Computed values

r2SCAN+rVV10 gives the reaction CoCp2 → C10H9Co* + H* (by C-H scission; CoCp2 = bis(cyclopentadienyl)cobalt) on clean (111) surface of copper (0.88 nm² surface unit cell) a Bader charge on the reacting Cu atom in the transition state of 0.16 e, a Bader charge on the reacting C atom in the transition state of -0.22 e and a Bader charge on the reacting H atom in the transition state of -0.07 e.